{"compound": "trigonal Ti3TaZn2C2", "space_group": "P3m1", "method": "SCAN", "calculated bandgap energy [eV]": 0.00}
{"compound": "orthorhombic Nb4ReMo", "space_group": "Cmmm", "method": "DFT (LDA)", "electronic density of states near the Fermi level (within about 0.2 eV) [states/eV per atom]": 0.584}